gaseous TiI4 (name: titanium tetraiodide) was studied in PBE0-D3(BJ)//ωB97X-D3(BJ) (remark: not checked against measurements), where its adiabatic IE equals 9.05 eV and its adiabatic electron affinity EA_ad equals 3.15 eV.

the Fe + Ir system (two neutral atoms in free space) (lowest electronic state found, relative to the separated-atom limit) was studied in scalar-relativistic PBE0 (remark: not checked against measurements), where its interatomic potential energy U(r) at r = 0.7 Å equals 718.4 eV, its interatomic potential energy U(r) at r = 0.8 Å equals 402.6 eV and its interatomic potential energy U(r) at r = 0.9 Å equals 233.1 eV.